First-principles data

Compound & Symmetry & Case & Theory & Remark & Surface energy [J/m2] \\
\hline
trigonal Zr2Ni4ZnAl(10-10) slab & P-3m1 & 14.1 Å slab & DFT-HSE06 & doubtful: it includes the strain energy of another functional's geometry & 2.33 \\